Relaxed structures from a DFT study of C on O's site in HfO2 (Pca21)

They can include metastable forms and reference structures, such as a clean host or a free molecule. Learned potentials proposed many of the starting structures, and made any amorphous part.

A periodic cell (CHf48O95, charge -2), relaxed in HSE06:
144
Lattice="-5.2461 -10.0602 5.0588 -5.2461 5.0301 -10.1176 5.2461 -5.0301 -10.1176" pbc="T T T"
Hf -0.131 -1.125 -17.671
O -1.429 -4.881 -16.439
O -1.478 0.157 -16.439
O -0.766 -2.242 -15.903
Hf 0.169 -3.862 -15.171
Hf -2.452 -1.189 -15.17
Hf -2.46 -6.236 -15.142
O -3.832 -5.195 -13.915
O -1.218 -4.826 -13.904
O -3.843 -0.188 -13.911
O -1.218 0.172 -13.909
O -4.517 -7.846 -13.45
O -1.898 -7.18 -13.359
O -4.541 -2.848 -13.366
O 0.686 -2.871 -13.347
O -1.923 -2.16 -13.342
Hf -2.785 1.167 -12.654
Hf -2.853 -8.97 -12.593
Hf -5.405 -6.229 -12.638
Hf -0.187 -6.216 -12.641
Hf -2.793 -3.852 -12.645
Hf 2.444 -3.852 -12.65
Hf -0.161 -1.163 -12.634
C -3.988 -10.279 -11.37
O -1.293 -9.808 -11.392
O -4.045 -5.181 -11.39
O 1.216 -5.213 -11.377
O -1.409 -4.824 -11.378
O 3.842 -4.843 -11.399
O -4.025 -0.184 -11.378
O -1.408 0.195 -11.378
O -3.351 -7.778 -10.868
O -5.971 -7.217 -10.877
O -0.679 -7.162 -10.793
O 1.917 -2.864 -10.824
O -3.327 -2.848 -10.824
O -5.946 -2.161 -10.841
O -0.701 -2.161 -10.813
O -3.323 2.169 -10.846
Hf -2.493 -11.181 -10.155
Hf -5.03 -8.941 -10.138
Hf 0.18 -8.888 -10.121
Hf -2.449 -6.188 -10.112
Hf 2.802 -6.204 -10.108
Hf 0.172 -3.86 -10.115
Hf -5.079 -3.849 -10.117
Hf -2.45 -1.165 -10.107
Hf -5.067 1.191 -10.099
O -1.225 -9.857 -8.854
O -3.838 -5.206 -8.855
O 1.401 -5.225 -8.851
O -6.457 -4.851 -8.864
O 4.017 -4.809 -8.862
O -6.454 0.179 -8.854
O -3.831 -10.256 -8.753
O -1.211 -4.818 -8.836
O -3.831 -0.184 -8.846
O -1.207 0.183 -8.85
O -1.922 -12.232 -8.251
O -4.515 -7.879 -8.276
O 0.685 -7.901 -8.287
O -7.164 -7.201 -8.314
O -1.926 -7.179 -8.293
O 3.289 -7.226 -8.348
O -4.544 -2.861 -8.301
O 0.701 -2.863 -8.304
O -7.159 -2.181 -8.326
O -1.927 -2.163 -8.293
O -4.534 2.164 -8.296
Hf -0.193 -11.236 -7.591
Hf -2.794 -8.878 -7.567
Hf 2.453 -8.883 -7.574
Hf -5.409 -6.214 -7.594
Hf -0.175 -6.208 -7.586
Hf -8.045 -3.865 -7.613
Hf -2.796 -3.854 -7.58
Hf 2.455 -3.866 -7.588
Hf -5.426 -1.176 -7.581
Hf -0.168 -1.175 -7.585
Hf -2.802 1.196 -7.561
O -9.274 -5.219 -6.379
O 1.192 -10.252 -6.322
O -4.039 -10.245 -6.279
O -1.413 -9.865 -6.312
O -4.034 -5.224 -6.323
O 1.188 -5.218 -6.321
O -6.656 -4.839 -6.339
O -1.418 -4.84 -6.316
O -4.041 -0.217 -6.325
O -1.404 0.173 -6.332
O -0.709 -12.219 -5.773
O 1.893 -7.894 -5.777
O -5.94 -7.202 -5.793
O -0.712 -7.198 -5.77
O -8.575 -2.859 -5.827
O -3.328 -2.87 -5.766
O 1.902 -2.859 -5.779
O -5.95 -2.185 -5.777
O -0.71 -2.172 -5.777
O -3.32 -7.894 -5.744
O -3.294 2.079 -5.705
Hf 0.176 -13.921 -5.081
Hf 0.167 -8.898 -5.057
Hf -7.695 -6.198 -5.073
Hf -2.45 -6.204 -5.051
Hf 0.167 -3.857 -5.06
Hf -2.463 -1.168 -5.061
Hf -2.451 -11.237 -5.05
Hf -5.078 -8.88 -5.04
Hf -5.085 -3.865 -5.05
O -9.099 -5.209 -3.899
O -3.833 -10.249 -3.78
O -1.21 -9.876 -3.785
O -3.832 -5.219 -3.795
O -6.459 -4.874 -3.813
O -1.213 -4.841 -3.792
O -3.846 -0.213 -3.786
O -1.22 0.189 -3.81
O -7.149 -7.219 -3.279
O 0.708 -2.864 -3.251
O -1.916 -2.173 -3.258
O -1.93 -12.223 -3.241
O -4.531 -7.889 -3.24
O -1.914 -7.193 -3.237
O -4.541 -2.876 -3.24
Hf -2.788 -8.889 -2.524
Hf -5.416 -6.193 -2.524
Hf -0.162 -6.195 -2.525
Hf -2.789 -3.857 -2.527
Hf -0.171 -1.17 -2.546
O -4.032 -10.245 -1.273
O -1.41 -9.862 -1.261
O -3.987 -5.238 -1.267
O -1.392 -4.828 -1.263
O -5.963 -7.204 -0.755
O -3.322 -7.894 -0.714
O -3.326 -2.858 -0.733
O -0.696 -2.163 -0.731
Hf -2.438 -11.247 -0.014
Hf -5.085 -8.876 -0.014
Hf -2.447 -6.195 -0.002
O -3.841 -10.252 1.235
O -3.833 -5.213 1.261
O -4.546 -7.887 1.788

A periodic cell (CHf48O95), relaxed in HSE06:
144
Lattice="-5.2461 -10.0602 5.0588 -5.2461 5.0301 -10.1176 5.2461 -5.0301 -10.1176" pbc="T T T"
Hf -0.195 -1.186 -17.712
O -1.441 -4.81 -16.453
O -1.396 0.215 -16.445
O -0.826 -2.213 -15.927
Hf -2.432 -6.224 -15.196
Hf 0.139 -3.864 -15.188
Hf -2.465 -1.116 -15.166
O -3.823 -5.279 -13.886
O -1.228 -4.845 -13.916
O -3.86 -0.185 -13.901
O -1.201 0.242 -13.876
O -1.91 -7.224 -13.387
O 0.69 -2.852 -13.386
O -1.929 -2.144 -13.357
O -4.554 -7.913 -13.337
O -4.59 -2.956 -13.237
Hf 2.437 -3.864 -12.658
Hf -2.801 -8.89 -12.645
Hf -5.417 -6.235 -12.582
Hf -0.183 -6.205 -12.648
Hf -2.798 -3.838 -12.634
Hf -0.172 -1.161 -12.64
Hf -2.791 1.179 -12.628
O -4.049 -10.268 -11.375
O -1.429 -9.893 -11.391
O -4.018 -5.231 -11.355
O 1.207 -5.216 -11.392
O -1.408 -4.843 -11.378
O 3.833 -4.842 -11.392
O -4.029 -0.195 -11.378
O -1.4 0.196 -11.369
O -0.727 -7.213 -10.874
O 1.916 -2.856 -10.862
O -3.321 -7.897 -10.823
O -5.945 -7.194 -10.796
O -3.307 -2.865 -10.809
O -5.959 -2.173 -10.829
O -0.697 -2.161 -10.844
O -3.313 2.163 -10.825
Hf 0.159 -8.906 -10.167
Hf -2.476 -11.239 -10.116
Hf -5.064 -8.891 -10.105
Hf -2.433 -6.206 -10.092
Hf 2.801 -6.223 -10.133
Hf -5.062 -3.848 -10.109
Hf 0.17 -3.847 -10.128
Hf -2.446 -1.168 -10.109
Hf -5.084 1.166 -10.117
O -3.841 -10.248 -8.851
O -1.225 -9.875 -8.861
O 1.441 -5.205 -8.864
O 4.036 -4.858 -8.859
O -1.186 -4.824 -8.85
O -3.815 -0.183 -8.852
O -6.42 0.137 -8.897
O -1.192 0.197 -8.857
O -3.817 -5.217 -8.83
O -6.445 -4.827 -8.834
O 0.705 -7.858 -8.497
O 3.359 -7.243 -8.385
O -1.926 -12.236 -8.312
O -4.506 -7.876 -8.294
O -7.162 -7.179 -8.27
O -1.86 -7.194 -8.271
O -4.526 -2.858 -8.299
O 0.726 -2.828 -8.348
O -7.175 -2.175 -8.294
O -1.911 -2.169 -8.305
O -4.539 2.169 -8.311
Hf -0.181 -11.253 -7.606
Hf -2.767 -8.875 -7.598
Hf 2.333 -8.812 -7.552
Hf -5.41 -6.198 -7.581
Hf -0.045 -6.189 -7.628
Hf -8.037 -3.859 -7.574
Hf -2.772 -3.868 -7.573
Hf 2.455 -3.833 -7.574
Hf -5.421 -1.164 -7.61
Hf -0.166 -1.17 -7.595
Hf -2.802 1.174 -7.587
O 1.178 -5.031 -6.35
O 1.239 -10.363 -6.316
O -4.017 -10.227 -6.323
O -1.388 -9.876 -6.307
O -9.283 -5.231 -6.32
O -4.056 -5.204 -6.307
O -1.426 -4.988 -6.318
O -6.66 -4.844 -6.314
O -4.047 -0.192 -6.329
O -1.419 0.188 -6.327
C 1.451 -7.614 -5.911
O -0.706 -12.231 -5.766
O -3.208 -7.876 -5.772
O -0.078 -7.278 -5.838
O -5.912 -7.194 -5.762
O -3.315 -2.882 -5.766
O 1.923 -2.801 -5.763
O -5.947 -2.157 -5.793
O -0.729 -2.19 -5.815
O -3.37 2.176 -5.787
O -8.562 -2.901 -5.749
Hf -5.055 -8.886 -5.052
Hf -7.698 -6.207 -5.054
Hf -5.1 -3.837 -5.057
Hf -2.466 -1.168 -5.068
Hf 0.168 -13.924 -5.049
Hf -2.464 -11.253 -5.044
Hf 0.186 -9.121 -4.987
Hf -2.535 -6.141 -4.997
Hf 0.158 -3.824 -5.033
O -3.833 -10.235 -3.792
O -9.081 -5.23 -3.791
O -3.855 -5.206 -3.794
O -6.459 -4.85 -3.791
O -1.23 -4.844 -3.801
O -3.851 -0.189 -3.808
O -1.224 0.19 -3.807
O -1.254 -9.925 -3.728
O -4.512 -7.869 -3.265
O -1.887 -7.222 -3.314
O -4.541 -2.856 -3.264
O -1.906 -2.169 -3.278
O -1.908 -12.238 -3.245
O -7.16 -7.209 -3.249
O 0.717 -2.845 -3.243
Hf -2.785 -8.888 -2.512
Hf -5.434 -6.217 -2.521
Hf -0.163 -6.233 -2.525
Hf -2.784 -3.837 -2.53
Hf -0.172 -1.161 -2.531
O -4.041 -10.233 -1.266
O -4.029 -5.233 -1.284
O -1.412 -4.852 -1.286
O -1.408 -9.871 -1.234
O -3.334 -2.855 -0.782
O -0.705 -2.182 -0.755
O -3.332 -7.881 -0.719
O -5.969 -7.208 -0.721
Hf -2.451 -11.215 0.033
Hf -5.077 -8.884 0
Hf -2.449 -6.188 0.017
O -3.841 -10.239 1.268
O -3.861 -5.209 1.265
O -4.547 -7.9 1.815

A periodic cell (CHf48O95, charge +5, net moment 1 μB), relaxed in HSE06:
144
Lattice="-5.2461 -10.0602 5.0588 -5.2461 5.0301 -10.1176 5.2461 -5.0301 -10.1176" pbc="T T T"
Hf -0.163 -1.17 -17.728
O -1.425 -4.794 -16.442
O -1.463 0.156 -16.431
O -0.7 -2.232 -15.898
Hf -2.409 -6.224 -15.174
Hf 0.216 -3.923 -15.171
Hf -2.091 -1.178 -15.009
O -3.838 -5.247 -13.897
O -1.215 -4.839 -13.911
O -1.218 0.217 -13.83
O -4.544 -7.897 -13.37
O -1.89 -7.206 -13.352
O 0.723 -2.881 -13.366
O -4.495 -2.84 -13.434
O -1.859 -2.171 -13.282
Hf -2.801 -8.879 -12.628
Hf -5.412 -6.258 -12.591
Hf -0.166 -6.197 -12.615
Hf -2.787 -3.877 -12.617
Hf 2.466 -3.862 -12.636
Hf -0.079 -1.204 -12.557
Hf -2.548 1.445 -12.309
O -3.969 -0.125 -11.65
O -4.067 -10.243 -11.362
O -1.433 -9.859 -11.361
O -4.043 -5.216 -11.376
O 3.863 -4.857 -11.385
O -1.414 -4.837 -11.397
O 1.232 -5.222 -11.308
O -1.33 0.129 -11.324
O -3.381 -7.858 -10.863
O -6.054 -7.274 -10.889
O -3.382 -2.835 -10.878
O 1.928 -2.846 -10.854
O -0.72 -7.168 -10.785
O -6.004 -2.205 -10.801
O -0.686 -2.185 -10.805
O -3.368 2.215 -10.662
Hf -2.498 -6.176 -10.163
Hf -2.469 -11.251 -10.106
Hf -5.056 -8.858 -10.09
Hf 0.138 -8.889 -10.116
Hf 2.791 -6.198 -10.069
Hf -5.094 -3.884 -10.083
Hf 0.191 -3.824 -10.098
Hf -2.457 -1.197 -10.128
Hf -5.116 1.153 -10.148
O -3.889 -0.202 -8.956
O -6.499 -4.825 -8.861
O -1.277 -4.785 -8.918
O 4.027 -4.833 -8.854
O -6.511 0.199 -8.863
O -1.239 0.231 -8.865
O -3.857 -10.261 -8.833
O -1.238 -9.864 -8.828
O -3.853 -5.211 -8.847
O 1.385 -5.213 -8.658
O -7.114 -7.146 -8.39
O -1.908 -12.231 -8.287
O -4.524 -7.873 -8.322
O 0.697 -7.896 -8.319
O -1.952 -7.198 -8.339
O 3.319 -7.201 -8.295
O -4.545 -2.866 -8.298
O 0.732 -2.82 -8.338
O -7.183 -2.156 -8.283
O -1.934 -2.153 -8.339
O -4.591 2.147 -8.303
Hf -0.303 -6.202 -7.82
Hf 2.469 -8.928 -7.678
Hf -0.173 -11.242 -7.588
Hf -2.806 -8.903 -7.596
Hf -5.401 -6.151 -7.606
Hf -8.044 -3.863 -7.583
Hf -2.794 -3.827 -7.573
Hf 2.49 -3.742 -7.578
Hf -5.433 -1.174 -7.609
Hf -0.192 -1.129 -7.643
Hf -2.818 1.195 -7.632
O -4.016 -0.212 -6.363
O -3.981 -10.222 -6.3
O 1.26 -10.169 -6.309
O -1.387 -9.821 -6.285
O -9.249 -5.23 -6.307
O -4.02 -5.221 -6.293
O -1.313 -4.9 -6.344
O -6.612 -4.833 -6.311
O -1.418 0.24 -6.34
O -6.114 -7.349 -5.966
O -0.763 -2.106 -5.894
O -0.685 -12.183 -5.758
O -3.274 -7.84 -5.786
O 1.727 -7.565 -5.808
C 0.757 -6.623 -5.757
O 1.775 -3.005 -5.772
O -8.564 -2.86 -5.773
O -3.3 -2.875 -5.777
O -5.923 -2.136 -5.771
O -3.339 2.16 -5.789
O -0.475 -7.167 -5.701
Hf 0.176 -13.898 -5.057
Hf -2.46 -11.233 -5.069
Hf -2.463 -1.128 -5.107
Hf -5.044 -8.866 -5.033
Hf -7.677 -6.114 -4.995
Hf -2.499 -6.144 -5.001
O 1.09 -5.572 -5.004
Hf -5.052 -3.817 -5.036
Hf 0.131 -9.117 -4.939
Hf -0.066 -3.58 -4.826
O -3.84 -10.228 -3.799
O -9.093 -5.21 -3.777
O -3.805 -5.19 -3.769
O -6.433 -4.833 -3.778
O -3.825 -0.219 -3.774
O -1.239 0.141 -3.783
O -1.221 -9.943 -3.741
O -1.168 -4.952 -3.729
O -1.67 -2.378 -3.481
O -1.915 -12.226 -3.273
O -4.539 -7.852 -3.279
O -1.905 -7.286 -3.293
O -7.159 -7.172 -3.236
O 0.868 -2.931 -3.154
O -4.476 -2.828 -3.228
Hf -2.825 -8.91 -2.492
Hf -5.427 -6.205 -2.476
Hf -2.782 -3.846 -2.478
Hf -0.151 -1.154 -2.493
Hf -0.243 -6.333 -2.409
O -4.054 -10.28 -1.264
O -4.037 -5.209 -1.252
O -1.426 -9.901 -1.247
O -1.424 -4.894 -1.231
O -0.763 -2.198 -0.762
O -3.367 -7.907 -0.728
O -5.955 -7.181 -0.686
O -3.334 -2.849 -0.714
Hf -2.505 -11.257 -0.016
Hf -5.109 -8.898 0.012
Hf -2.519 -6.229 0.027
O -3.87 -10.282 1.27
O -3.874 -5.232 1.268
O -4.546 -7.905 1.82

A periodic cell (CHf48O95, charge +6), relaxed in HSE06:
144
Lattice="-5.2461 -10.0602 5.0588 -5.2461 5.0301 -10.1176 5.2461 -5.0301 -10.1176" pbc="T T T"
Hf -0.176 -1.155 -17.705
O -1.385 -4.847 -16.45
O -1.553 0.101 -16.437
O -0.676 -2.227 -15.919
Hf -2.396 -6.244 -15.176
Hf 0.213 -3.918 -15.175
Hf -2.304 -1.38 -15.15
O -3.809 -4.97 -13.881
O -1.156 -4.885 -13.882
O -1.356 0.148 -13.875
O -4.504 -7.779 -13.427
O 0.725 -2.89 -13.374
O -1.853 -2.271 -13.396
O -1.894 -7.191 -13.341
Hf -0.159 -1.208 -12.653
Hf -2.819 -8.836 -12.585
Hf -5.395 -6.161 -12.639
Hf -0.15 -6.208 -12.578
Hf -2.604 -3.939 -12.56
Hf 2.451 -3.852 -12.607
Hf -2.524 1.473 -12.334
O -3.974 -0.026 -11.544
O -4.126 -10.204 -11.366
O -1.474 -9.881 -11.364
O 3.851 -4.871 -11.375
O -3.983 -5.211 -11.338
O 1.206 -5.203 -11.255
O -1.404 -4.881 -11.309
O -3.687 -2.633 -11.272
O -1.346 0.101 -11.343
O -6.082 -7.286 -10.992
O -0.842 -2.296 -10.927
O -3.413 -7.878 -10.812
O -0.774 -7.225 -10.813
O 1.895 -2.82 -10.832
O -3.41 2.295 -10.708
O -6.084 -2.236 -10.572
Hf -2.484 -1.173 -10.155
Hf -2.516 -11.253 -10.124
Hf -5.18 -8.89 -10.085
Hf -2.479 -6.254 -10.064
Hf -5.11 1.215 -10.12
Hf 0.077 -8.885 -10.048
Hf 2.779 -6.135 -10.025
Hf -5.08 -3.929 -10.041
Hf 0.18 -3.797 -10.047
O -3.928 -10.278 -8.863
O -6.488 -4.824 -8.858
O -3.881 -0.187 -8.936
O -6.508 0.188 -8.913
O -1.249 0.215 -8.896
O -1.306 -9.888 -8.846
O -3.834 -5.206 -8.796
O -1.205 -4.843 -8.828
O 4.047 -4.791 -8.84
O 1.421 -5.193 -8.577
O -7.074 -7.166 -8.467
O -1.911 -2.21 -8.455
O -4.504 -2.844 -8.361
O -1.925 -12.272 -8.338
O -4.539 -7.876 -8.342
O 3.35 -7.211 -8.342
O 0.756 -2.782 -8.337
O -4.57 2.187 -8.334
O 0.65 -7.888 -8.24
O -1.892 -7.196 -8.24
O -7.235 -2.132 -8.221
Hf -0.185 -1.105 -7.667
Hf -0.2 -11.281 -7.63
Hf -2.843 -8.917 -7.634
Hf 2.473 -8.905 -7.634
Hf -5.412 -6.163 -7.588
Hf -0.221 -6.171 -7.617
Hf -8.047 -3.863 -7.564
Hf 2.548 -3.686 -7.57
Hf -5.446 -1.177 -7.623
Hf -2.822 1.197 -7.629
Hf -2.772 -3.821 -7.542
O -4.015 -0.215 -6.357
O 1.255 -10.377 -6.323
O -4.008 -10.251 -6.34
O -1.354 -9.798 -6.346
O -9.287 -5.227 -6.308
O -6.635 -4.859 -6.308
O -1.473 -4.875 -6.262
O -1.421 0.241 -6.35
O -4.08 -5.263 -6.221
O -6.165 -7.4 -6.023
O -0.813 -2.117 -5.991
O 1.929 -7.965 -5.891
O -0.732 -12.216 -5.819
O -3.315 -7.875 -5.822
O -8.548 -2.898 -5.751
O 1.775 -2.896 -5.8
O -3.357 -2.832 -5.828
O -5.943 -2.173 -5.778
O -3.356 2.164 -5.825
O -0.594 -7.077 -5.571
O 0.994 -5.468 -5.582
Hf 0.248 -9.058 -5.182
Hf 0.184 -13.869 -5.061
Hf -2.436 -11.191 -5.092
Hf -5.05 -8.887 -5.075
Hf -2.479 -1.137 -5.118
Hf -2.589 -6.225 -4.97
Hf -7.678 -6.1 -4.966
Hf -5.033 -3.812 -5.008
Hf 0.014 -3.502 -4.908
C 0.179 -6.24 -4.765
O -0.582 -5.363 -4.012
O 0.889 -7.012 -3.892
O -3.835 -10.187 -3.825
O -1.138 -9.828 -3.816
O -9.071 -5.162 -3.759
O -6.36 -4.856 -3.761
O -1.222 0.058 -3.784
O -3.606 -5.064 -3.703
O -3.792 -0.225 -3.748
O -1.612 -2.565 -3.586
O -4.455 -7.739 -3.404
O -1.891 -12.146 -3.31
O -7.125 -7.194 -3.252
O 0.9 -2.926 -3.193
O -4.462 -2.785 -3.218
O -1.798 -7.252 -3.131
Hf -2.805 -8.873 -2.521
Hf -0.133 -1.173 -2.493
Hf -5.415 -6.209 -2.438
Hf -2.823 -3.7 -2.316
Hf -0.131 -6.411 -2.086
O -1.408 -4.95 -1.362
O -4.05 -10.254 -1.291
O -1.392 -9.852 -1.27
O -4.07 -5.146 -1.211
O -0.891 -2.274 -0.874
O -3.417 -7.875 -0.768
O -5.975 -7.193 -0.696
O -3.425 -2.783 -0.624
Hf -2.48 -11.212 -0.044
Hf -5.118 -8.915 0.011
Hf -2.58 -6.224 0.061
O -3.849 -10.286 1.257
O -3.918 -5.217 1.292
O -4.553 -7.928 1.799

A periodic cell (CHf48O95, charge +5, net moment 1 μB), relaxed in HSE06:
144
Lattice="-5.2461 -10.0602 5.0588 -5.2461 5.0301 -10.1176 5.2461 -5.0301 -10.1176" pbc="T T T"
Hf -0.177 -1.169 -17.709
O -1.384 -4.847 -16.461
O -1.556 0.09 -16.438
O -0.677 -2.23 -15.905
Hf -2.397 -6.241 -15.191
Hf 0.203 -3.931 -15.177
Hf -2.306 -1.386 -15.138
O -3.821 -5.042 -13.92
O -1.184 -4.878 -13.893
O -1.359 0.145 -13.878
O -4.52 -7.794 -13.412
O 0.72 -2.898 -13.368
O -1.869 -2.268 -13.357
O -1.899 -7.196 -13.348
Hf -5.406 -6.147 -12.652
Hf -2.828 -8.835 -12.589
Hf -0.168 -6.193 -12.592
Hf -2.694 -3.936 -12.558
Hf 2.451 -3.857 -12.613
Hf -0.155 -1.212 -12.646
Hf -2.526 1.461 -12.339
O -3.956 -0.066 -11.557
O -4.129 -10.213 -11.37
O -1.476 -9.881 -11.372
O 3.854 -4.879 -11.379
O -3.972 -5.28 -11.348
O 1.206 -5.212 -11.268
O -1.416 -4.847 -11.328
O -1.321 0.126 -11.347
O -3.509 -2.664 -11.073
O -6.084 -7.297 -10.996
O -0.746 -2.225 -10.869
O -3.397 -7.901 -10.793
O -0.769 -7.21 -10.821
O 1.923 -2.842 -10.828
O -3.406 2.277 -10.71
O -6.032 -2.163 -10.476
Hf -5.109 1.171 -10.155
Hf -2.52 -11.251 -10.131
Hf -5.179 -8.891 -10.089
Hf 0.073 -8.88 -10.06
Hf -2.479 -6.24 -10.077
Hf -5.08 -3.913 -10.116
Hf 0.186 -3.796 -10.054
Hf -2.455 -1.156 -10.139
Hf 2.779 -6.141 -10.028
O -3.929 -10.28 -8.866
O -1.309 -9.884 -8.857
O -6.498 -4.811 -8.877
O -3.883 -0.189 -8.936
O -6.515 0.204 -8.918
O -1.235 0.243 -8.882
O -3.842 -5.209 -8.82
O -1.21 -4.836 -8.839
O 4.048 -4.8 -8.844
O 1.421 -5.193 -8.592
O -7.078 -7.163 -8.458
O -1.912 -2.186 -8.411
O -1.933 -12.267 -8.338
O -4.549 -7.879 -8.336
O 3.338 -7.203 -8.332
O -4.53 -2.874 -8.321
O 0.754 -2.792 -8.325
O -4.581 2.179 -8.347
O 0.646 -7.883 -8.247
O -1.895 -7.188 -8.241
O -7.264 -2.109 -8.194
Hf -0.182 -1.102 -7.668
Hf -0.2 -11.278 -7.641
Hf -2.844 -8.91 -7.641
Hf 2.47 -8.909 -7.642
Hf -0.224 -6.163 -7.626
Hf -5.416 -6.141 -7.607
Hf -8.045 -3.862 -7.574
Hf -2.794 -3.818 -7.56
Hf 2.549 -3.691 -7.571
Hf -5.447 -1.191 -7.64
Hf -2.831 1.2 -7.633
O -1.346 -9.794 -6.358
O -4.018 -0.218 -6.363
O 1.253 -10.372 -6.344
O -3.989 -10.247 -6.348
O -9.286 -5.234 -6.311
O -6.639 -4.853 -6.318
O -1.472 -4.866 -6.271
O -1.427 0.25 -6.348
O -4.081 -5.258 -6.233
O -6.157 -7.38 -6.014
O -0.79 -2.09 -5.966
O 1.939 -7.98 -5.892
O -0.721 -12.212 -5.822
O -3.307 -7.872 -5.821
O 1.778 -2.9 -5.798
O -3.341 -2.837 -5.82
O -5.932 -2.167 -5.773
O -3.362 2.164 -5.825
O -8.548 -2.905 -5.747
O -0.582 -7.076 -5.579
O 0.995 -5.458 -5.622
Hf 0.247 -9.063 -5.179
Hf 0.185 -13.871 -5.059
Hf -2.436 -11.191 -5.103
Hf -5.044 -8.88 -5.081
Hf -2.479 -1.135 -5.125
Hf -2.578 -6.215 -4.979
Hf -7.678 -6.105 -4.977
Hf -5.027 -3.806 -5.009
Hf 0.016 -3.503 -4.911
C 0.195 -6.227 -4.788
O -0.566 -5.371 -4.021
O 0.939 -6.98 -3.932
O -3.835 -10.192 -3.83
O -1.167 -9.837 -3.838
O -9.072 -5.167 -3.764
O -6.359 -4.859 -3.774
O -3.802 -0.225 -3.758
O -1.229 0.064 -3.785
O -3.606 -5.057 -3.716
O -1.614 -2.562 -3.581
O -4.468 -7.747 -3.393
O -1.895 -12.156 -3.319
O -7.141 -7.183 -3.244
O -1.835 -7.233 -3.159
O 0.899 -2.93 -3.194
O -4.466 -2.781 -3.209
Hf -2.793 -8.875 -2.532
Hf -0.138 -1.176 -2.496
Hf -5.42 -6.209 -2.447
Hf -2.815 -3.709 -2.315
Hf -0.113 -6.513 -2.107
O -1.415 -4.972 -1.375
O -4.054 -10.246 -1.294
O -1.423 -9.888 -1.271
O -4.079 -5.146 -1.222
O -0.887 -2.287 -0.875
O -3.39 -7.878 -0.762
O -5.971 -7.189 -0.695
O -3.417 -2.795 -0.615
Hf -2.485 -11.218 -0.038
Hf -5.115 -8.914 0.004
Hf -2.57 -6.21 0.052
O -3.861 -10.29 1.254
O -3.926 -5.212 1.276
O -4.562 -7.933 1.798
